We ran r²SCAN on HSE06 geometries on nickel incorporated on the gallium sublattice in gallium nitride GaN (charge -1, spin 1, about C1 symmetry, nucleus: Ni with 4 N at 2.01 to 2.03 Å, part of the defect and with the most spin) (remark: not checked against measurements) and found that its quadrupole coupling eQVzz/h of ⁶¹Ni is -31.2 MHz.
We ran PBEsol on HSE06 geometries on Ni on Si's site in 4H-SiC [P63mc] (4H polytype, charge -1, spin 3/2, on the hexagonal site of Si, about C3v symmetry, nucleus: Ni with 4 C at 1.97 to 1.99 Å, part of the defect and with the most spin) (remark: not checked against measurements) and found that its quadrupole coupling eQVzz/h of ⁶¹Ni is 1.33 MHz.
We ran PBEsol on HSE06 geometries on nickel incorporated on the gallium sublattice in β-Ga2O3 [C2/m] (charge -1, spin 1, on the Ga site with 6 O at a mean 2.00 Å, about Cs symmetry, nucleus: Ni with 6 O at 2.01 to 2.14 Å, part of the defect and with the most spin) (remark: not checked against measurements) and found that its quadrupole coupling eQVzz/h of ⁶¹Ni is -7.80 MHz.